| crystal | space group | system | theory | result |
|---|---|---|---|---|
| Zr2N2ClBr | Pmm2, No. 25 | -0.8% equibiaxial strain in (001) | PBE+D3(BJ) | distance from nitrogen to the furthest atom in its first coordination sphere 2.142 angstrom; strain along the (001) plane normal 0.779 % |
| KNaH4N2 | Pm, No. 6 | 3 GPa | DFT-r2SCAN | distance from nitrogen to the furthest atom in its first coordination sphere 1.023 angstrom; volume change -15.03 % |
| Zr2Mo5CrN8 | P2/m | at 6 GPa | DFT-r2SCAN | distance from nitrogen to the furthest atom in its first coordination sphere 2.263 angstrom; volume change -1.782 % |
| CrTiCN | Cm | +1.5% biaxial strain in the (001) plane | DFT-PBEsol | distance from nitrogen to the furthest atom in its first coordination sphere 2.114 angstrom; strain along the (001) plane normal -0.859 % |
| Ti2N2O | Cmc21, No. 36 | - | DFT-PBE | distance from nitrogen to the furthest atom in its first coordination sphere 1.930 angstrom |
| ordered In0.25Ga0.75N | Amm2, No. 38 | -0.5% equibiaxial strain in (010) | DFT-PBE | distance from nitrogen to the furthest atom in its first coordination sphere 2.135 angstrom; strain along the (010) plane normal 0.305 % |
| Zr5TiN6 | C2/m | +1.5% uniaxial strain along [001] | DFT-PBEsol | distance from nitrogen to the furthest atom in its first coordination sphere 2.335 angstrom; average transverse strain -0.405 % |
| ordered In0.5Ga0.5N | Cm, No. 8 | uniaxial strain ε = +1.5% along [001] | DFT-PBEsol | distance from nitrogen to the furthest atom in its first coordination sphere 2.186 angstrom; average transverse strain -0.349 % |